First-principles data

BeGaReO$_{6}$ in P2$_{1}$, no. 4 by r²SCAN -> net moment 0.0 μB per atom